## neutral Ru atom interacting with a neutral Pd atom in vacuum, lowest state found, classical two-body scattering using the repulsive portion of V(R), COM collision energy
scalar-relativistic MP2 results
remark: not checked against measurements; less sure, as one determinant describes the pair poorly
elastic momentum-transfer cross section Qm at 100 eV: 4.61 Å²
elastic momentum-transfer cross section Qm at 300 eV: 3.06 Å²
elastic momentum-transfer cross section Qm at 1000 eV: 1.81 Å²
elastic momentum-transfer cross section Qm at 3000 eV: 0.994 Å²

## gas-phase reaction GeI4 → GeI3 + I
a collision-limit estimate on CCSD(T)//PBE0-D3(BJ) results
remark: not checked against measurements
upper-limit estimate of log10(k∞ / s⁻¹) at T = 200 °C: -6.9
upper-limit estimate of log10(k∞ / s⁻¹) at T = 300 °C: -2.6
upper-limit estimate of log10(k∞ / s⁻¹) at T = 400 °C: 0.5

## gaseous OsC8F6HN2O3, the monomer of Os2(C5HF6N2)2(CO)6 (C5HF6N2 has SMILES FC(F)(F)c1cc(C(F)(F)F)[n-]n1), from the crystal with space group P-421m, 2 formula units per primitive cell
rev-vdW-DF2 results
electric dipole moment: 1.10 D
lowest harmonic vibrational frequency: 10 cm^-1

## SiBr4 adsorbed on bare Cu(111), coverage 1.14 per nm², reacted: split into SiBr3 (on Cu) and Br (on Cu), 1 Br-Si bond opened
rev-vdW-DF2 results
remark: the same calculation in r2SCAN+rVV10 missed its lab check; other products may be lower
E_ads for reactive adsorption from the gas phase (negative if exothermic): -1.84 eV